r2SCAN+D4 run on SeOF₂ (seleninyl fluoride) (space group Pca2₁, orthorhombic) finished: calculated smallest direct gap = 4.564 eV
MACE-MPA-0 (machine-learned potential) run on CuBO₂ (space group I4̄2d, tetragonal) finished: volume = 8.5 Å³/atom
OFR2 run on Cd₅Zn₂Te₇ (space group Imm2, orthorhombic) finished: electron effective mass = 0.09 m_e
PBEsol run on Bi₂CuRuO₆ (space group R3, rhombohedral) (remark: not the ground state) finished: lowest optical phonon at the zone centre (negative if imaginary) = 82.78 cm⁻¹
MS2 run on CuV (space group P4/mmm, tetragonal), at the lattice parameters of VPt finished: density of states within about 0.2 eV of the Fermi level = 1.241 states/eV per atom, mean Fermi velocity = 3.185 10⁵ m/s
WC run on PtScAs (space group F4̄3m, cubic) finished: calculated band gap = 0.00 eV
evGW0@r2SCAN run on CaSr₂Te₃ (space group P3̄m1, trigonal) finished: calculated band gap = 3.30 eV
MACE-MPA-0 (machine-learned potential) run on TaSi₂C₃ (space group P3m1, trigonal), under uniaxial strain of +2% in the [0001] direction finished: energy relative to the unstrained cell = 4.699 meV/atom, uniaxial stress, positive in tension = 6.450 GPa
HSE06 run on Mo₅Ta (space group P4/mmm, tetragonal) finished: density of states within about 0.2 eV of the Fermi level = 0.422 states/eV per atom
PET-MAD-S 1.6+D3(BJ) (machine-learned potential) run on B8 magnesium telluride finished: energy relative to the R3m structure = 25.93 meV/atom
PBEsol run on Ta3Li2 (space group I4/mmm) (remark: without LO-TO splitting) finished: highest zone-center phonon = 403 cm-1
HSE06 run on NbTiLa₂Ge₂ (space group P4̄m2, tetragonal), under biaxial strain of -1% in the (001) plane finished: volume = 23.7 Å³/atom